Simulation summary

When V4Mo3Fe in P4/mmm is calculated with r²SCAN + spin-orbit coupling, the orbital magnetic moment of iron with spins along c is 0.047 μ_B and the μ_orb of Fe (spins ∥ a) is 0.050 μ_B.

We ran r²SCAN with HSE06 band edges on Ta_i in HoTaO4 (holmium tantalate) in C2/c (in the growth that favours it most) and found that its defect formation energy at mid-gap is 1.43 eV.

When SrBi2IrO6 in P2_1/c is calculated with DFT (r2SCAN), the Ir spin moment magnitude (with SOC) is 0.35 μ_B.

We ran DFT (r2SCAN) on CaMg3(CO3)4 in R32 (at 600 K) and found that its lattice thermal conductivity is 2.5 W/mK, its lattice thermal conductivity without isotope scattering is 2.5 W/mK, its lattice thermal conductivity including grain-boundary scattering (100 nm grains) is 2.4 W/mK, its lattice heat diffusivity is 0.76 mm²/s and its heat-capacity-weighted phonon–phonon linewidth in per cent of frequency is 3.9.

We ran r²SCAN + spin-orbit coupling on AgNiS2 in R-3m and found that its magnetocrystalline anisotropy constant is -0.15 MJ/m³ and its magneto-crystalline anisotropy energy E_MCA is -0.066 meV per magnetic atom.

We ran r²SCAN + spin-orbit coupling on Ti4FeIr in P4/mmm and found that its magnetocrystalline anisotropy constant is 0.22 MJ/m³ and its magneto-crystalline anisotropy energy E_MCA is 0.12 meV per magnetic atom.

When Hf_Li in Li2HfO3 (lithium hafnate) in C2/c (site 4e at 0 0.24 0.25, in the growth that favours it most) is calculated with r²SCAN with HSE06 band edges (remark: further charges may be stable), the formation energy at the VBM for charge state +3 is -12.22 eV, the formation energy at the VBM for charge state +2 is -7.32 eV and the formation energy at the VBM for charge state +1 is -2.50 eV.

We ran r²SCAN with HSE06 band edges on O_N in Hf2ON2 in I4/mmm (in the growth that favours it most) (remark: further charges may be stable) and found that its defect formation energy at mid-gap is 0.02 eV.

We ran DFT (r2SCAN) on AuIrSe4 in P2/m and found that its EFG V_zz (Au) is 24.6 ×10²¹ V/m², its η_Q(Au) is 0.34, its unsigned quadrupole coupling constant (QCC) of Au is 326 MHz, its position of the highest-frequency peak in the gold NQR spectrum is 166 MHz, its EFG V_zz (Ir) is 7.11 ×10²¹ V/m² and its η_Q(Ir) is 0.28.

When PbErCuS3 in Cmcm is calculated with hybrid DFT (HSE06) (remark: 4f levels left out), the calculated band-gap energy (incl. SOC) is 2.05 eV and the calculated direct band gap with SOC is 2.39 eV.

When Ce on Mg's site in MgSn2O5 in Cmcm (in the growth that favours it most) is calculated with r²SCAN with HSE06 band edges (remark: further charges may be stable), the defect formation energy at mid-gap is -0.30 eV.

We ran r²SCAN+rVV10 with HSE06 band edges on P63mc BeO(11-20) on Fm-3m PbTe(110) (remark: this method missed its lab check) and found that its conduction-band offset (BeO minus PbTe) is 5.58 eV.

We ran r²SCAN+rVV10 and r²SCAN on Mo3Se4S2 in P3m1 and found that its hole effective mass including the polaron correction is 1.1 m_e.

We ran DFT (r2SCAN) on Y5Ta2C7 in Cmmm and found that its ΔE_f is -0.5 eV atom⁻¹.

When grumiplucite (Bi2HgS4) in C2/m is calculated with r²SCAN + spin-orbit coupling (remark: The undoped crystal's own electrons and holes change the coefficient by 10 μV/K or more up to 10¹⁸ per cm³ at 900 K, and the second set's often at heavier doping and lower temperature too. Those values hang on the gap, and on giving electrons and holes the same relaxation time. r2SCAN usually makes a gap too narrow. HSE06 gives these bands a gap of 1.35 eV), the undoped Seebeck coefficient along the third-best conducting direction at 900 K is 42 uV/K.

When SrAlF6 in Fm-3m is calculated with hybrid DFT (HSE06), the magnitude of the largest F magnetic moment within atomic spheres is 0.17 μ_B.